First-principles data

Task: estimate the HSE06 result for the vanadium interstitial in diamond-cubic Ge (at the measured lattice, charge +2, spin 3/2, about Td symmetry, nucleus: Ge with 4 Ge at 2.44 Å, 5.02 Å from the atom with the most spin, mean of 4 alike) (remark: the isotropic part lacks core polarization).
Answer: ⁷³Ge Fermi contact hyperfine interaction -3.73 MHz and uniaxial part (A∥ − A_iso)/2 of the Ge-73 hyperfine tensor -0.24 MHz

Task: estimate the rev-vdW-DF2 result for an ordered monolayer of the thiol C8H18S (R-SH → RS* + ½ H2, R = octyl) on pristine (111) facet of Al (4.84 molecules per nm², 1 per cell) (remark: this kind of calculation missed its lab check; such tilts were far too large).
Answer: chain tilt angle from the surface normal 33 degrees